Simulation summary

compound, space group, case, functional, result
YAu₂Cd, "Fm3̄m, no. 225", on the lattice of YAu2In, DFT-PBEsol, density of states within about 0.2 eV of the Fermi energy 0.520 states/eV per atom; average band velocity magnitude at E_F 7.373 10⁵ m/s
Sn₂GeSiO₈, "P2/m, no. 10", -2% biaxial strain in the (001) plane, rigid-ion Morse (force field), E_strain 10.81 meV atom⁻¹; average in-plane stress (tensile positive) -8.506 GPa
CuAu-ordered Ga₀.₅In₀.₅P, -, -, PET-OMAD-S (machine-learned potential), modulus of rigidity (Hill average) 34.54 GPa; Hill Young's modulus E_H 89.11 GPa; elastic stiffness constant C11 124.2 GPa; elastic stiffness constant C12 32.04 GPa; elastic stiffness constant C13 54.87 GPa; elastic stiffness constant C33 104.8 GPa
AuAg₂Cu₂In₇, "P2, no. 3", at 4 GPa, DFT (r2SCAN), d_max from Au to its first coordination shell 3.579 Å; ΔV/V_0 -4.832 %
LiPt2Sn, P63/mmc, "+1.5% biaxial strain in the (0001) plane, other dimensions held", DFT (LDA), calculated E_g 0.00 eV
GaAl₂PAs₂, "P3m1, no. 156", +0.5% uniaxial strain along [0001], SevenNet-l3i5 (machine-learned potential), average volume per atom 22.6 Å3/atom
ordered Ge₀.₇₅Si₀.₂₅, "R3m, no. 160", -2% biaxial strain in the (10-10) plane, hybrid DFT (HSE06), calculated minimum direct band gap 0.801 eV
Na₂BaMgPNO₈, "P3, no. 143", -, DFT-PBE, CBM effective mass 0.62 m_0